Calculated properties

At the ωB97X-D3(BJ) level, the transition state for protolytic cleavage in the gas-phase reaction of WOCl4 and HN(CH3)2 to form WO(N(CH3)2)Cl3 plus HCl (singlet path) shows a W-Cl distance (breaking bond) of 2.87 Å, a W-Cl Mayer bond order (breaking bond) of 0.36, a H-N distance (breaking bond) of 1.50 Å, a H-N Mayer bond order (breaking bond) of 0.21, a W-N distance (forming bond) of 2.05 Å and a W-N Mayer bond order (forming bond) of 0.86. At the DFT-r2SCAN level, the Hf–Be complex (HfGa–BeGa) in β-gallia in C2/m (charge 0, on the Ga site with 6 O at 1.94 to 2.08 Å and the Ga site with 4 O at 1.84 to 1.87 Å) (remark: such values missed their lab check, which had only other elements) shows an initial-state Ga 2p binding-energy shift from the perfect crystal (one atom 2.7 Å from the defect's centre, the lower in value of 2 sorts there) of 0.06 eV, an initial-state Ga 2p binding-energy shift from the perfect crystal (one atom 2.7 Å from the defect's centre, the higher in value of 2 sorts there) of 0.16 eV, an initial-state Ga 2p binding-energy shift from the perfect crystal (one atom 3.9 Å from the defect's centre, the lower in value of 2 sorts there) of -0.15 eV, an initial-state Ga 2p binding-energy shift from the perfect crystal (one atom 3.9 Å from the defect's centre, the higher in value of 2 sorts there) of 0.17 eV, an initial-state Ga 2p binding-energy shift from the perfect crystal (one atom 4.1 Å from the defect's centre) of -0.11 eV and an initial-state Ga 2p binding-energy shift from the perfect crystal (mean over 2 atoms 4.2 Å from the defect's centre) of 0.16 eV.